First-principles data

1. the reaction WOBr2* → WBr2* + O* on W(110): rev-vdW-DF2 W-O bond length in the transition state (breaking bond) 2.40 angstrom, modulus of the imaginary harmonic frequency of the transition structure on a rigid slab 23 cm-1, Q_ads^TS (Bader, net) -1.37 e, ZPE difference between transition state and initial state -0.01 eV